Simulation summary

cubic scandium(III) nitride by LAK → N(E) within ~0.4 eV of E_F 0.009 states/eV per atom
Co7Pt (space group No. 225), nickel substitutional on cobalt (next to 12 Co), site fraction 1/28 by DFT-PBEsol → N(E) within ~0.4 eV of E_F 1.141 states/eV per atom, spin polarization near E_F -61.78 %, total spin moment m_s of the cell 47.32 Bohr magnetons, maximum site-projected spin moment 1.799 Bohr magnetons
Zr6RuSe2 (space group P-62m) by AM05 → N(E) within ~0.4 eV of E_F 0.779 states/eV per atom
PtCu3 (space group No. 194) by hybrid DFT (HSE06) → N(E) within ~0.4 eV of E_F 0.245 states/eV per atom
Ti5MoCu2 (space group No. 139) by DFT (r2SCAN) → N(E) within ~0.4 eV of E_F 1.266 states/eV per atom
Ti3Pd5 (space group P4/mmm), Sr substituting for Ti (next to 10 Pd and 4 Ti), 1 in 12 by DFT (r2SCAN) → N(E) within ~0.4 eV of E_F 0.727 states/eV per atom
TiNbAl2 (space group No. 123), hafnium substitutional on niobium, site fraction 1/8 by DFT (r2SCAN) → N(E) within ~0.4 eV of E_F 0.582 states/eV per atom
TaMoS2Se2 (space group No. 156), neutral interstitial molybdenum, 36 atoms per supercell by hybrid DFT (HSE06) (remark: doubtful: the cells may differ in a second way, such as a distortion that only some of them made, so their differences needn't come from the stated change) → N(E) within ~0.4 eV of E_F 0.332 states/eV per atom
ZnWN2 (space group No. 186), bismuth substitutional on tungsten, site fraction 1/8 by hybrid DFT (HSE06) → N(E) within ~0.4 eV of E_F 0.110 states/eV per atom
Y2Zn6Ge3 (space group No. 189) by DFT-PBEsol → N(E) within ~0.4 eV of E_F 0.181 states/eV per atom, G_H 55.17 GPa, Young's modulus (Voigt–Reuss–Hill average) 137.5 GPa, C11 163.9 GPa, C12 60.96 GPa, C13 48.93 GPa
BaAgGa6 (space group No. 123), neutral nitrogen in an interstitial position, 32 atoms per supercell by hybrid DFT (HSE06) (remark: doubtful: the average over energy may be far from the value at the Fermi level itself, and can even change the other way) → N(E) within ~0.4 eV of E_F 0.224 states/eV per atom
Ag2CuSnSe4 (space group I-4) by r²SCAN+rVV10 → N(E) within ~0.4 eV of E_F 0.543 states/eV per atom